DFT results

## gas-phase Ir(O2CH)⁺ production via e⁻ + Ir(O2CH)2 → Ir(O2CH)⁺ + O2CH + 2e⁻
CCSD(T)//ωB97X-D3(BJ) results
remark: not checked against measurements
thermochemical threshold energy at 0 K: 13.29 eV

## gas-phase dissociative electron attachment e⁻ + GaMe2(OCH2CF3) → GaMe2⁻ + OCH2CF3
ωB97M-V//ωB97X-D3(BJ) results
remark: not checked against measurements
thermochemical threshold energy at 0 K: 3.31 eV

## electron-induced dipolar dissociation of gaseous RhCl2(NH2) into Cl⁻ and RhCl(NH2)⁺
CCSD(T)//ωB97X-D3(BJ) results
remark: not checked against measurements; some of this molecule's thresholds have a large triples correction; a ground state's spin is unsure
thermochemical threshold energy at 0 K: 8.12 eV

## gas-phase dissociative electron attachment e⁻ + (SiMe2O)3 → C6H17O3Si3 (SMILES [CH2][Si]1(C)O[Si](C)(C)O[Si](C)(C)O1) + H⁻, parent molecule: hexamethylcyclotrisiloxane
r²SCAN-D4//ωB97X-D3(BJ) results
remark: not checked against measurements
thermochemical threshold energy at 0 K: 3.46 eV

## EI fragmentation of gaseous Zn(NCO) to Zn⁺ (Zn(NCO) + e⁻ → Zn⁺ + NCO + 2e⁻)
PBE0-D3(BJ)//ωB97X-D3(BJ) results
remark: not checked against measurements
thermochemical threshold energy at 0 K: 11.29 eV

## gas-phase dissociative electron attachment e⁻ + C6H5F → C6H4F⁻ (SMILES Fc1[c]cccc1) + H, parent molecule: fluorobenzene
ωB97M-V//ωB97X-D3(BJ) results
remark: not checked against measurements
thermochemical threshold energy at 0 K: 3.17 eV

## electron-induced dipolar dissociation of gaseous RuOCl into O⁻ and RuCl⁺
PBE0-D3(BJ)//ωB97X-D3(BJ) results
remark: not checked against measurements; a ground state's spin is unsure
thermochemical threshold energy at 0 K: 11.37 eV

## gas-phase electron-impact dissociative ionization SbFCl + e⁻ → F⁺ + SbCl + 2e⁻
ωB97M-V//ωB97X-D3(BJ) results
remark: not checked against measurements
thermochemical threshold energy at 0 K: 21.78 eV

## gas-phase reaction e + Rh(N2) → N2⁺ + Rh + 2e
r²SCAN-D4//ωB97X-D3(BJ) results
remark: not checked against measurements; a ground state's spin is unsure; an atom's spin-orbit lowering may be too small
thermochemical threshold energy at 0 K: 16.59 eV

## loss of Cl⁻ from MoSCl3 on gas-phase electron attachment to leave neutral MoSCl2
PBE0-D3(BJ)//ωB97X-D3(BJ) results
remark: not checked against measurements
thermochemical threshold energy at 0 K: -0.13 eV

## gas-phase dissociative ionization e⁻ + NHSiMe3 → SiMe3⁺ + NH + 2 e⁻, parent molecule: trimethylsilylaminyl radical
ωB97M-V//ωB97X-D3(BJ) results
remark: not checked against measurements
thermochemical threshold energy at 0 K: 10.06 eV

## gas-phase dissociative ionization e⁻ + GaCl3(SMe2) → GaCl2(SMe2) + Cl⁺ + 2 e⁻
PBE0-D3(BJ)//ωB97X-D3(BJ) results
remark: not checked against measurements
thermochemical threshold energy at 0 K: 17.31 eV